DFT results

Crystal, Space group, Case, lab value, Theory, Result
Y2O2(CN2), P63/mmc, -, -, HSE06, calculated least direct gap 5.19 eV
BaGeSe3, Cmce, -, -, HSE06, calculated least direct gap 1.88 eV; calculated band gap with spin-orbit coupling 1.66 eV
pyrite-type MgTe2, Pa-3, -, -, HSE06, calculated least direct gap 1.84 eV
Cu2AlBS4, I-4, -, -, HSE06, calculated least direct gap 3.00 eV
NaCl-type MgSe, -, without spin polarization, "MgSe (zincblende, F-43m): band gap = 4.0 eV", r2SCAN+rVV10, calculated least direct gap 3.48 eV
Si2Se, Cmcm, -, -, r2SCAN, calculated least direct gap 0.13 eV
Cd5OS4, I-4m2, -, -, HSE06, calculated least direct gap 1.80 eV; calculated band gap with spin-orbit coupling 1.78 eV
Ga(SH)S, Pna21, -, -, HSE06, calculated least direct gap 3.79 eV
YAl3O6, C2/c, -, -, HSE06, calculated least direct gap 6.54 eV
tetragonal SrWO4, -, -, -, HSE06, calculated least direct gap 6.07 eV; calculated band gap with spin-orbit coupling 6.03 eV
YNb2O5N, P21/c, -, -, HSE06, calculated least direct gap 3.51 eV
Ag2InBSe4, P1, no spin, -, r2SCAN+rVV10, calculated least direct gap 1.25 eV
MgNb4O10, P1, -, -, HSE06, calculated least direct gap 1.32 eV
Cr8O21, P-1, -, -, r2SCAN+U, calculated least direct gap 1.56 eV
Ba3Bi2TeO9, P-3c1, -, -, HSE06, calculated least direct gap 3.26 eV
Sr2Zn3As2O2, I4/mmm, -, -, HSE06, calculated least direct gap 1.55 eV